Simulation summary

| Formula | Case | Method | Remark | Transition level above valence band of Si0.75Ge0.25 (+1/0) [eV] |
|---|---|---|---|---|
| Si vacancy near the interface of nitrided SiO2 on Si0.75Ge0.25(110) strained to Si | 2.7 Å into Si$_{0.75}$Ge$_{0.25}$ from interface no. 1, site having 2 Ge and 2 Si atoms as bonding partners | TASK | one site in one model; one charge is only metastable; a nearby site is lower; a lower state of another sort isn't counted; the defect moves or rebonds away from this site; includes a wider rearrangement of the stack; its rebonding leaves an atom further out short of a bond; not converged with the cell's size; the same calculation in HSE06 missed its lab check | -0.13 |